crystal & space group & functional & remark & net moment [μB/atom] \\
\hline
intermetallic PbBi & #194 & r2SCAN & - & 0.00 \\
GaN & Pm-3n & r2SCAN & - & 0.00 \\
intermetallic Ra$_{2}$Pt$_{2}$Ag & #71 & r2SCAN & - & 0.00 \\
Nd$_{2}$BeO$_{4}$ (neodymium beryllium oxide) & #14 & r2SCAN & 4f moments left out & 0.00 \\
ZrWRe$_{2}$N$_{6}$ (zirconium tungsten rhenium nitride) & #40 & r2SCAN & - & 0.00 \\
trigonal TaNbMoSi6 & #151 & r2SCAN & - & 0.00 \\
ScSi$_{2}$Te$_{6}$Tl$_{3}$ & #163 & r2SCAN+rVV10 & - & 0.00 \\
SSc$_{2}$Te & #194 & r2SCAN & - & 0.00 \\
BrFN$_{2}$Ti$_{2}$ & #99 & r2SCAN+rVV10 & - & 0.00 \\
Li2Ti3Pd2AuIn3 & Imm2 & HSEsol & - & 0.00 \\
Ta4MoSe10 & P-3m1 & rev-vdW-DF2 & - & 0.00 \\
Sr$_{2}$HfZrN$_{4}$ (strontium hafnium zirconium nitride) & #166 & HSE06 & - & 0.00 \\
LiCuO$_{2}$ (lithium copper oxide) & #12 & r2SCAN & - & 0.00 \\
As$_{2}$O$_{8}$Te & #14 & r2SCAN+rVV10 & - & 0.00 \\
InTe$_{3}$ (indium telluride) & #229 & r2SCAN+rVV10 & - & 0.00 \\
LiAlB4 & P6/mmm & r2SCAN & - & 0.00 \\
Tl5AgS8 & P-4 & r2SCAN+rVV10 & - & 0.00 \\
FrPaO$_{3}$ (francium protactinium oxide) & #227 & r2SCAN & - & 0.00 \\
intermetallic Cs$_{2}$CdSn & #84 & r2SCAN+rVV10 & - & 0.00 \\
Bi$_{4}$Ge$_{2}$Pb$_{5}$Te$_{13}$ & #1 & r2SCAN+rVV10 & - & 0.00 \\
dimagnesium silicide (Mg$_{2}$Si) & #148 & r2SCAN & - & 0.00 \\
Y2BC2 & I4/mmm & PBEsol & - & 0.00 \\
C40 vanadium disilicide & - & PBEsol & - & 0.00 \\
Co5Si9P & I-4 & r2SCAN & - & 0.00 \\
W5Si3 & I4/mcm & r2SCAN & - & 0.00 \\
Lu4C3 & I-43d & r2SCAN+rVV10 & - & 0.00 \\
Ta3Cu & Pm-3n & r2SCAN & - & 0.14 \\
BeNiO$_{2}$ (beryllium nickel oxide) & #131 & r2SCAN & - & 0.00 \\
Li2Nb3O6 & P63/mcm & PBEsol & - & 0.00 \\
InAlTe$_{2}$ (indium aluminum telluride) & #160 & r2SCAN+rVV10 & - & 0.00 \\
LiBaIrF6 & F-43m & r2SCAN & - & 0.00 \\
BaCu$_{2}$SnTe$_{4}$ (barium copper tin telluride) & #152 & r2SCAN+rVV10 & - & 0.00 \\